Calculated properties

According to HSE06 on r2SCAN+rVV10 geometries, antipolar orthorhombic (Pbca) ZrO₂ co-doped with 6.25 cat.% Ge and 6.25 cat.% Ti (0 GPa, Zr₂₈Ge₂Ti₂O₆₄ quasirandom supercell, single configuration) (remark: not checked against measurements; the polar phase is strongly distorted) has a top of the occupied states relative to that of the polar Pca2_1 phase, anion-aligned of 0.19 eV and a CBM relative to the polar Pca21 phase's CBM, anion-aligned of -0.17 eV.
According to r2SCAN with a full core hole, an O atom (neighbours Ga at 1.85 Å (which has 4 O), Ga at 1.91 Å (4 O), In at 2.29 Å (5 O); 1.82 Å from the defect) at an O vacancy (charge +2; the missing O was bonded to 1 In, 2 Ga and 1 Zn; nearest metals Ga at 1.9 Å, Ga at 2.2 Å, Zn at 2.3 Å, In at 2.7 Å and Ga at 3.0 Å) in amorphous oxide with a metal composition of In:Ga:Zn = 2:3:1 (1 eV line broadening, absolute energy scale set by the measured peak of ZnO) (remark: such values missed their lab check; a learned potential made the glass) has a leading-edge position of the O K-edge XAS at σ_abs = 0.25 Mb of 532.17 eV, a normalized first moment of the O K-edge XAS spectrum over 528–548 eV of 538.53 eV, an energy position of peak 1 of 4 in the O K-edge X-ray absorption near-edge structure of 533.6 eV, an absorption peak position E_peak at the O K edge (peak 2 of 4) of 536.9 eV, an O K-edge absorption peak energy (3rd of 4 peaks) of 540.1 eV and an oxygen K-edge absorption peak energy (4th of 4 peaks) of 544.4 eV.
At the r2SCAN on r2SCAN+rVV10 geometries level, a surface Ga atom (bonded to 3 As, and to F of the adsorbate; 2.7 Å below the adsorbate-free surface's top heavy atom) beside reacted NF3 (split into F2N (on As) and F (on Ga and In)) on bare In₀.₅Ga₀.₅As (110) substrate (0.69 nm⁻² coverage) (remark: the alloy is an ordered stand-in; other products may be lower) shows a Q_Bader of Ga (ground state) of 1.02 e and a final-state partial charge on Ga from Bader analysis, including the charge of the core hole of 0.99 e.
According to r2SCAN+rVV10 on r2SCAN geometries, cleavage through a sheet of Cr on Ta sites in the (10-10) plane of TaN (P6̄m2) (WC-type, 1/4 Cr per primitive surface cell (2.95 per nm²), neutral, cleavage plane between layers spaced 1.70 Å, one side N-terminated, the other Ta-terminated) (remark: not checked against measurements; r2SCAN probably overstates the clean faces' magnetism; the clean faces are a reconstruction, which may need heat to form) has a relaxed ΔW_sep per Cr atom (bulk-to-surface E_seg, negative if embrittling) of -0.47 eV, a relaxed (W_sep − W_sep,pure)/W_sep,pure of -4.5 % and a relaxed work of separation W_sep (both surfaces combined) of 4.71 J m-2.
According to ωB97X-D3(BJ), the transition state of the gas-phase abstraction V(N(CH3)2)4 + H → V(CH3NCH2)(N(CH3)2)3 + H2 (along the triplet reaction coordinate) has an imaginary frequency ν‡ (absolute value) of 1072 cm-1, a sum of Hirshfeld charges on the atoms of the first reactant of 0.06 e and a Nα − Nβ on the first reactant fragment of 1.47.
According to r2SCAN, an In atom (bonded to 6 O; 3.47 Å from the defect) at interstitial H (charge -1; as a hydroxyl; nearest metals Ga at 2.3 Å, Ga at 2.4 Å, In at 2.5 Å, Ga at 2.6 Å and In at 2.9 Å) in amorphous oxide with a metal composition of In:Ga:Zn = 1:2:1 (remark: not checked against measurements; a learned potential made the glass; metals trap two of the electrons, and in HSE06 such forms are almost never as stable as charge +1; includes a lasting rearrangement of the glass; without the cell's charged background, about 0.2 eV higher per unit of positive charge; with the core hole its sign may differ) has an In 1s binding energy shift in the initial-state approximation, relative to the In mean in the pristine film of 0.13 eV and an In 1s binding energy shift in the initial-state approximation, relative to the same atom without the defect of -0.04 eV.
At the r2SCAN on PBEsol geometries level, randomly placed Ti atoms on Al sites in CuAl2 (I4/mcm) (11.9 per 100 lattice sites, or 18% of the Al sites) shows a N(EF) of 0.46 states/(eV atom).
According to RPBE, GB diffusion of C in fcc Rh, Σ9 (114)[11̄0] symmetric tilt boundary (remark: the same calculation in r2SCAN missed its lab check) has an Ea along [11̄0], with any defect formation energy included of 0.77 eV, an Ea along [221̄], with any defect formation energy included of 1.79 eV, a minimum activation energy over directions, referenced to bulk diffusion of -0.77 eV and an activation energy of the triple product sδD_gb minus that of bulk diffusion (easiest direction) of -1.22 eV.
At the optB86b-vdW on r2SCAN geometries level, dissolved Ca in AlRh (Pm3̄m) (element-rich limits at μi = μi(pure element) or where a vacancy formation energy reaches zero, other compounds neglected) (remark: the same calculation in r2SCAN missed its lab check; may not be converged with the cell's size; this route is in doubt) shows an equilibrium Ea for Rh-vacancy-assisted diffusion from the ground-state site, Rh-rich of 8.88 eV and an Al-rich equilibrium activation enthalpy of diffusion via V_Rh, with its most stable site as the zero of energy of 3.68 eV.
At the r2SCAN on HSE06 geometries level, the Sc_{Ga}–Zn_{Ga} complex in wurtzite GaN (P6₃mc) (charge 0, spin 1/2, about Cs symmetry, nucleus: Ga with 4 N at 1.94 to 1.95 Å, 4.43 Å from the atom with the most spin, mean of 2 alike) (remark: the sign means little, as η is near 1) shows a nuclear quadrupole coupling constant (NQCC) of gallium-69 of -2.32 MHz.
At the LDA level, a bilayer of α-In2Se3-type Al2Te3 (fourfold side down) in AbBcA AcCbA stacking (atomic planes listed from the bottom, A/B/C for anions and a/b/c for cations) (remark: not checked against measurements; rough, as the gap is nearly or fully closed) shows an energy of this stacking minus that of AbBcA BaAcB stacking of 82.94 meV per unit cell, a van der Waals gap (distance between facing atomic planes) of 4.147 angstrom and an out-of-plane potential difference (top minus bottom, in vacuum) of -2054.4 mV.
At the r2SCAN+rVV10 level, the band of the antisymmetric Si-N stretch of NH2 bonded to two Si (mixed with the bend of NH bonded to two Si; 2 modes per cell) at the reacting site after the step N-MoF5* + NH3 → N-MoF4(NH2)* + HF (earlier: MoF6 binds at N-H and loses F as HF; one surface proton had also moved) on β-Si3N4(0001) with 6.0 NH2 and 6.0 NH per nm² (1.5 nm² cell) (remark: not checked against measurements; the product may have lower forms; less sure, as it couples to atoms that were held) shows an integrated IR absorption intensity per cell, polarised along the surface normal of 12 km/mol.
According to HSE06 on r2SCAN geometries, a Ga atom (bonded to 4 O; 3.61 Å from the defect) at an O vacancy with one H 2.2 Å away (charge -1; as H on metal; the missing O was bonded to 3 Ga; the metals nearest to the vacant site are Ga at 1.5 Å, Ga at 1.6 Å, Ga at 2.2 Å, In at 3.2 Å and Ga at 3.4 Å) in indium gallium oxide (amorphous, 1 In per 5 Ga) (remark: such values missed their lab check; a learned potential made the glass; metals trap two of the electrons, and in HSE06 such forms are almost never as stable as charge +1) has a C_Q(⁷¹Ga) of 24.1 MHz.
At the rev-vdW-DF2 level, solid Fe(C8H9O2)2 (C8H9O2 has SMILES CCOC([O-])=C1C=CC=C1) (4 formula units per primitive cell of the P21/c molecular crystal) (remark: this method missed its lab check on differences between like compounds; this functional's sublimation energies depend on the pseudopotentials) shows a static energy of sublimation ΔE_sub, phonons and molecular vibrations excluded of 126.6 kJ/mol, a sublimation enthalpy at 298 K, estimated as the static lattice energy magnitude minus 2RT of 121.7 kJ/mol, an E_coh (relative to isolated molecules at the in-crystal geometry) of 133.1 kJ/mol and a ΔE_intra (crystal conformation → relaxed gas-phase conformation) of -6.4 kJ/mol.
According to rev-vdW-DF2, an ordered monolayer of the carboxylic acid C13H26O2 (R-COOH → RCOO* + H*, R = dodecyl, H* on a surface anion) on bare tetragonal SrTiO3(001), TiO2-ended (4.95 × 10¹⁴ molecules/cm², 3 per cell) (remark: this kind of calculation missed its lab check) has a d_SAM (top uncoated-surface atom to top adsorbate atom, excl. H) of 15.8 angstrom.
According to r2SCAN, a Zn atom (bonded to 4 O; 3.03 Å from the defect) at an O vacancy holding two H (charge 0; as two H on metals; the missing O was bonded to 3 In and 1 Zn; nearest metals In at 2.0 Å, In at 2.1 Å, Zn at 2.5 Å, In at 2.6 Å and Zn at 3.2 Å) in amorphous oxide with a metal composition of In:Ga:Zn = 2:1:3 (remark: such values missed their lab check; a learned potential made the glass) has a ⁶⁷Zn NQCC (C_Q) of -24.3 MHz and an EFG asymmetry parameter η of 0.26.